DFT results

According to rev-vdW-DF2, Mo(CH3C(CH2)(CH3)N)((CH3)3CN) adsorbed on Si-terminated Mo5Si3(110) has a d_min(Mo–Si), adsorbate Mo to surface Si of 2.34 angstrom, a shortest bond from adsorbate Mo to surface Mo of 2.74 angstrom, a d_min(C–Si), adsorbate C to surface Si of 1.92 angstrom, a d_min(N–Si), adsorbate N to surface Si of 1.78 angstrom, a d_min(N–Mo), adsorbate N to surface Mo of 2.13 angstrom and a maximum C-C bond length within the adsorbate of 1.54 angstrom. According to rev-vdW-DF2, MoCl5 adsorbed on Mo(321) precovered with 5.4 Si per nm² (1.11 nm² cell) (remark: an adsorbed state may be short-lived; it may split as it lands) has a d_min(Mo–Si), adsorbate Mo to surface Si of 2.45 angstrom, a shortest bond from adsorbate Mo to surface Mo of 2.76 angstrom, a d_min(Cl–Mo), adsorbate Cl to surface Mo of 2.45 angstrom, a d_min(Cl–Si), adsorbate Cl to surface Si of 2.28 angstrom and a d_max(Mo-Cl) within the adsorbate of 2.62 angstrom.